DFT results

| crystal | case | method | remark | result |
|---|---|---|---|---|
| *CH3OH + *F → *CH3O + *HF on Ir(100) | - | r2SCAN+rVV10//rev-vdW-DF2 | not checked against measurements | reaction energy at infinite separation of the adsorbed species 0.11 eV |
| the reaction Si(CH3)2(OC(CF3)(CHC(CF3)(O)))* → Si(CH3)(OC(CF3)(CHC(CF3)(O)))* + CH3* on Cu(111) | - | r2SCAN+rVV10//rev-vdW-DF2 | not checked against measurements | reaction energy at infinite separation of the adsorbed species 0.65 eV |
| bare (111)-oriented bixbyite In2O3 surface | etch step *OH + *OH → *O + H2O(g) (H2O forming from OH and a neighbouring OH; once the site has reacted with 2 HBr), simulation cell of 1.78 nm² | RPBE//r2SCAN+rVV10 | not checked against measurements; other bonds change too; the initial surface may have a lower form | reaction energy (to the separated products, at the best site found) 1.50 eV |
| the reaction MoO2(HBr)(NH)Br* → MoO2(NH)Br* + HBr* on Mo/N-terminated β-Mo2N(001) | - | optB88-vdW//rev-vdW-DF2 | this method puts whole depositions too far uphill; the program warned about an electronic state | reaction energy at infinite separation of the adsorbed species -0.18 eV |
| H transfer to the surface (SiH3CH3* → SiH2CH3* + H*) on the Si-terminated CoSi2(111) slab with a preadsorbed Co layer of 5.4 atoms nm⁻² | in-plane cell area 1.12 nm² | rev-vdW-DF2 | not checked against measurements; an adsorbed state may be short-lived; it may split as it lands | reaction energy at infinite separation of the adsorbed species -0.75 eV |
| Ge(100)-(2×1) surface with every surface dimer terminated by one H per atom | etch step I(g) → I (on its neighbour Ge), with the surface's Ge-Ge (the named bond) parted, and Ge-H formed (the first reaction of I• near the Ge-Ge dimer bond of (*Ge)2(*GeH)GeI), surface area of 1.28 nm² per cell | HSE06-D3(BJ)//r2SCAN+rVV10 with a ωB97M-V cluster correction | not checked against measurements; its electronic state is in doubt; without the halogen atom's spin-orbit coupling | reaction energy with the separated reactants as the zero of energy -0.82 eV |
| the reaction H2O* + O* → 2 OH* on Al/Ru-terminated RuAl(110) | - | optB88-vdW//rev-vdW-DF2 | not checked against measurements | reaction energy at infinite separation of the adsorbed species -0.34 eV |
| the reaction Al(C2H5)3Cl* → Al(C2H5)3* + Cl* on Al/Cu-terminated θ-CuAl2(101) | - | RPBE//rev-vdW-DF2 | this method puts whole depositions too far uphill | reaction energy at infinite separation of the adsorbed species -0.14 eV |
| HI* → H* + I* elementary step on the (110) facet of ZrAl3 in the D0₂₃ structure (Al termination) | - | r2SCAN+rVV10//rev-vdW-DF2 | not checked against measurements | reaction energy at infinite separation of the adsorbed species -2.04 eV |
| WSi2(112) surface reaction Si2H6* → SiH3SiH2* + H* (tetragonal structure, Si-terminated slab, 14.5 at./nm² of preadsorbed Si) | in-plane cell area 1.24 nm² | r2SCAN+rVV10//rev-vdW-DF2 | not checked against measurements; the surface itself rearranges; the layer rearranges into a lower form than its reference; an adsorbed state may be short-lived; the search may have missed a lower arrangement of the layer | reaction energy at infinite separation of the adsorbed species -1.36 eV |
| clean, fully strained Si0.5Ge0.5(001)-2×1, lattice-matched in plane to Si (strain −2.0%) | reaction BH3(g) → BH2* + H* (dissociative adsorption; BH2 goes to the Ge atom and H to the Si atom) at the two atoms of one dimer (bare Si and bare Ge), A = 2.36 nm² per surface cell | RPBE//r2SCAN+rVV10 | not checked against measurements; one random arrangement of the alloy; other bonds change too | reaction energy with the separated reactants as the zero of energy, to the product -1.23 eV |
| surface reaction HfH(NH)Cl_ads → HfH(NH)_ads + Cl_ads on HfN(100), Hf/N termination | - | RPBE//rev-vdW-DF2 | this method puts whole depositions too far uphill | reaction energy at infinite separation of the adsorbed species 0.39 eV |
| BPSG dielectric containing three boron and two phosphorus atoms per 14 silicon atoms (represented by Si28B6P4O75) | reaction P=O + HCl → P(Cl)-OH of one molecule with one P=O bond, 3 typical bonds, averaged | r2SCAN on r2SCAN+rVV10 geometries | the same calculation in r2SCAN+rVV10 missed its lab check on reaction energies; the glass is a bond-switching model; many such bonds gave no path; at some sites it includes a lasting rearrangement of the glass | product-state energy with the free molecule plus empty glass as the zero of energy (negative = more stable) 1.03 eV |
| amorphous Si2N2O with NH2, OH and NH surface densities of 1.7, 3.4 and 3.4 nm⁻², respectively | etch step (*O)SiF3 + HF(g) → *OH + SiF4(g) (HF breaking the last Si-O back bond, with a neighbouring group of the surface as the proton's relay; once the site has reacted with 2 HF; the site also has a dative bond to *NH2), at the Si coordinated before reaction to three F (1.64, 1.64, 1.67 Å), one N (1.74 Å) and one O (1.77 Å), the 1.77 Å bond breaking, 1.18 nm² cell | RPBE//r2SCAN+rVV10 | not checked against measurements; its edge-sharing tetrahedra may be unusually reactive; one patch of a glass that a learned potential made; one site of one small amorphous model; other bonds change too; the reference surface relaxed to a lower form; the surface is metastable, as it has a lower form | overall reaction energy (isolated reactants to isolated products) -1.20 eV; E(adsorbed products) − E(separated reactants) -0.86 eV |
| Al(N(CH3)2)2* → Al(N(CH3)2)* + N(CH3)2* on Al-terminated NiAl(100) | - | r2SCAN+rVV10//rev-vdW-DF2 | this method puts whole depositions too far uphill | reaction energy at infinite separation of the adsorbed species -0.14 eV |
| the reaction MoCl4* + Si* → MoCl3* + SiCl* on Si-terminated Mo5Si3(110) | - | rev-vdW-DF2 | this method puts whole depositions too far uphill; a bond is so stretched that an adsorbate may be little more than its pieces | reaction energy at infinite separation of the adsorbed species -1.21 eV |
| bond scission in SiClCH3* to give CH3* and SiCl* on NiSi(010) with a mixed Ni–Si termination (axis convention b < a < c) | - | rev-vdW-DF2 | not checked against measurements | reaction energy at infinite separation of the adsorbed species -0.26 eV |
| dissociation of adsorbed cyclo[CH(SiI2)CHCHCHCH] into adsorbed cyclo[CH(SiI)CHCHCHCH] and adsorbed I on the Mo/Si-terminated tetragonal MoSi2(110) slab | - | optB88-vdW//rev-vdW-DF2 | not checked against measurements | reaction energy at infinite separation of the adsorbed species -0.21 eV |
| amorphous Si3N4 with NH2 and NH surface densities of 4.3 and 4.3 nm⁻² | etch step (*N)2(*NH)SiF + HF(g) + HF(g) → (*N)(*NH)SiF2 + *NH + HF(g) (HF breaking the Si-N back bond (to *N), with a second HF as the proton's relay), at the Si atom initially bonded to one F (1.61 Å) and three N (1.70, 1.78, 1.82 Å), 1.78 Å bond cleaved, 1.16 nm² surface cell | r2SCAN+rVV10 | not checked against measurements; its edge-sharing tetrahedra may be unusually reactive; one patch of a glass that a learned potential made; one site of one small amorphous model; the surface is metastable, as it has a lower form | overall reaction energy (isolated reactants to isolated products) -1.39 eV; E(adsorbed products) − E(separated reactants) -1.96 eV |
| surface reaction Al(C2H5)F2_ads → AlF2_ads + C2H5_ads on Ni2Al3(10-11), Al termination | - | rev-vdW-DF2 | this method puts whole depositions too far uphill | reaction energy at infinite separation of the adsorbed species 0.27 eV |
| elementary step H2* → 2H* on Ru(0001) in the presence of 2.9 CH2CHCH2* per nm² | in-plane cell area 1.02 nm² | rev-vdW-DF2 | not checked against measurements | reaction energy at infinite separation of the adsorbed species -0.75 eV |
| *CH3C(O)CHCHCHCH + *O → *CH2C(O)CHCHCHCH + *OH on Pt(111) | - | rev-vdW-DF2 | not checked against measurements | reaction energy at infinite separation of the adsorbed species -0.08 eV |
| GaF3(01-12) plus one GaF3 unit | ligand transfer F* + HCl → Cl* + HF, which hands Cl to the added Ga atom (originally bonded to 6 F), surface area of 2.01 nm² per cell | r2SCAN+rVV10 | not checked against measurements; a surface atom is also pulled from its site | reaction energy to the adsorbed products, referenced to the separated reactants, excluding desorption -1.33 eV |
| dissociation of adsorbed CH3C(O)CC(CH3)O into CH3CCC(CH3)O* and O* on the Al/Rh-terminated (110) surface of RhAl at an O precoverage of 5.9 nm⁻² | in-plane cell area 1.01 nm² | optB88-vdW//rev-vdW-DF2 | not checked against measurements; the surface itself rearranges | reaction energy at infinite separation of the adsorbed species -0.47 eV |